DFT results

[DFT-r2SCAN] CuAlGeSiN4 (space group Pc): modulus of elasticity in shear = 117 GPa, Young's modulus of elasticity = 297 GPa
[r2SCAN+rVV10] Y4CoGa3W4O24 (space group #1): modulus of elasticity in shear = 100 GPa, Young's modulus of elasticity = 256 GPa
[r2SCAN+rVV10] potassium mercury tin telluride (K2HgSnTe4) (space group #121): modulus of elasticity in shear = 13 GPa, Young's modulus of elasticity = 32 GPa
[DFT-r2SCAN] bismuth tungsten oxide (Bi6WO12) (space group #148): modulus of elasticity in shear = 28 GPa, Young's modulus of elasticity = 74 GPa
[r2SCAN+rVV10] mercury zinc tin sulfide (HgZnSnS4) (space group #82): modulus of elasticity in shear = 18 GPa, Young's modulus of elasticity = 47 GPa
[DFT-r2SCAN] intermetallic TaNiOs (space group #62): modulus of elasticity in shear = 107 GPa, Young's modulus of elasticity = 285 GPa
[r2SCAN+rVV10] Ca4(O2)F6 (space group #65): modulus of elasticity in shear = 44 GPa, Young's modulus of elasticity = 114 GPa
[DFT-r2SCAN] Ta2WRu (space group Fm-3m): modulus of elasticity in shear = 130 GPa, Young's modulus of elasticity = 335 GPa